HfSi4V (space group Amm2) by PBE -> electronic density of states near the Fermi level (within about 0.2 eV) 0.608 states/eV per atom
L12 HfRh3, -3.6% biaxial strain in the (001) plane, other dimensions held by r2SCAN -> average nearest-neighbor distance ⟨dNN⟩ 2.669 Å, shortest center-to-vertex distance in the Hf coordination polyhedron 2.669 Å, first-shell Hf bond distance (max.) 2.719 Å
Al2Ga2InP6Y (space group Cm), -2.4% biaxial strain in the (010) plane, other dimensions held by MACE-MPA-0 (machine-learned potential) -> strain-induced change in total energy 14.79 meV/atom, mean in-plane stress σ∥ (positive = tensile) -4.346 GPa
AgF4Sc (space group P4/mmm) by PET-OMat-S (machine-learned potential) -> volume per atom 17.8 Å³/atom